First-principles data

## NaTl$_2$BiI$_6$ [#146]
GGA-PBEsol results
second-order elastic constant C$_{13}$: 11.53 GPa
second-order elastic constant C$_{33}$: 13.26 GPa
second-order elastic constant C$_{44}$: 4.38 GPa
ν$_H$: 0.398

## Ta$_4$Mo [#87], (100) slab, film 7.3 angstroms in thickness
PBEsol+DMFT results
largest persistent d-electron local moment in the paramagnet: 0.155 Bohr magnetons
largest instantaneous d-shell magnetic moment: 1.787 Bohr magnetons
m*/m$_{band}$: 1.043

## Ta$_4$W$_5$Mo [#123]
rev-vdW-DF2 results
electronic density of states near the Fermi level (within about 0.4 eV): 0.588 states/eV per atom

## WCr$_8$ [#139], (110) slab, film 6.1 angstroms in thickness
WC results
electronic density of states near the Fermi level (within about 0.2 eV): 1.182 states/eV per atom

## ZrTe2 [P63mc], Y substituting for Zr, 12.5% Y
rVV10 results
electronic density of states near the Fermi level (within about 0.4 eV): 0.296 states/eV per atom

## FeNi$_5$ [#123]
GGA-PBEsol results
transverse sound velocity v$_t$ of the polycrystalline aggregate: 3.372 km/s
elastic-constant Debye temperature T$_D$: 511.6 K

## Zr$_3$InN$_2$ [#194]
v2-sregTM results
electronic density of states near the Fermi level (within about 0.4 eV): 0.491 states/eV per atom

## Sr$_2$Ni$_3$Pd$_3$Sn [#1]
r²SCAN results
bulk modulus B: 91 GPa

## OsRuP$_4$ [#10], (110) slab, film 10.1 angstroms in thickness
vdW-DF-cx results
remark: doubtful: it includes the strain energy of another functional's geometry
surface energy per unit area: 2.01 J m⁻²

## MnFeGe [#62]
PBEsol+DMFT results
largest persistent d-electron local moment in the paramagnet: 2.937 Bohr magnetons
largest instantaneous d-shell magnetic moment: 3.223 Bohr magnetons

## TiRu$_4$Si$_3$ [#47]
GGA-PBEsol results
formation enthalpy: -0.77 eV/atom

## La$_2$PdAs [#63], (001) slab, film 8.7 angstroms in thickness
r²SCAN results
surface energy per unit area: 1.12 J m⁻²

## Ti$_3$MoRh$_2$ [#164]
HSE06 results
electronic density of states near the Fermi level (within about 0.4 eV): 0.300 states/eV per atom

## TaRhSi [#62], (001) slab, film 10.9 angstroms in thickness
HSE06 results
E$_{vac}$ − E$_F$: 4.11 eV

## LaY$_3$Ag$_2$ [#123]
vdW-DF3-opt1 results
electronic density of states near the Fermi level (within about 0.2 eV): 1.171 states/eV per atom

## Zr$_2$Ti$_2$CrN$_5$ [#160]
r2SCAN+rVV10 results
electronic density of states near the Fermi level (within about 0.4 eV): 0.329 states/eV per atom
spin polarization ratio near the Fermi energy: -7.48 %
maximum local spin moment: 2.400 Bohr magnetons

## CaNb$_6$Sn$_6$ [#191]
SCAN+rVV10 results
electronic density of states near the Fermi level (within about 0.4 eV): 0.476 states/eV per atom

## barium chromate [#141]
SCAN+rVV10 results
remark: doubtful
hole effective mass (harmonic mean over directions): 5.980 m0

## Sc$_2$Co$_3$Ga [#194], (10-10) slab, film 8.6 angstroms in thickness
HSE06 results
magnetic moment per atom: 0.69 Bohr magnetons per atom

## TaWMoP$_3$ [#146], Hf replacing W, 1 in every 4 substituted
GGA-PBEsol results
ΔE$_{sub}$: -1.46 eV

## V$_{11}$Co [#71]
LDA results
theoretical energy band gap: 0.00 eV

## Co$_2$Pt$_3$Ni [#123], Fe replacing Co (site 1 of 3), with 6.25% iron
GGA-PBEsol results
electronic density of states near the Fermi level (within about 0.4 eV): 1.211 states/eV per atom
spin polarization ratio near the Fermi energy: -42.40 %
net spin magnetization integrated over the cell: 46.03 Bohr magnetons
maximum local spin moment: 2.998 Bohr magnetons

## CaCuSn [#62], neutral Ca self-interstitial, supercell size: 24 atoms
HISS results
electronic density of states near the Fermi level (within about 0.4 eV): 0.344 states/eV per atom

## LaUW$_2$B$_8$ [#38]
MS0 results
electronic density of states near the Fermi level (within about 0.4 eV): 0.533 states/eV per atom
spin polarization ratio near the Fermi energy: 15.72 %
maximum local spin moment: 0.519 Bohr magnetons